First-principles data

According to DFT-r2SCAN, an O vacancy in an Mo(110)/monoclinic HfO2(010)/Mo(110) stack with 5.6 more O per nm² (in m-HfO2, 4.5 Å from the outermost atomic plane of the electrode at interface 1, coordinated by 3 Hf, 9.4×10¹³ cm⁻²) (remark: one site in one model; another charge is nearly as low) has a defect charge q for the Fermi level at that of the electrode of 2 e, a Bader electron transfer from the defect to the electrode of 0.93 and a closest Hf-Hf approach across the vacancy of 3.65 Å.
According to DFT-r2SCAN, a V_O in a TiN(001)-electrode stack of amorphous HfO2 (site in the amorphous HfO2 film with 3 Hf bonds, 5.5 Å from the electrode's outermost plane at interface 2, 8.6×10¹³ cm⁻²) (remark: one site in one model; includes another atom's leaving its site) has a defect charge q for the Fermi level at that of the electrode of 2 e, a Bader electron transfer from the defect to the electrode of 0.87 and a closest Hf-Hf approach across the vacancy of 3.61 Å.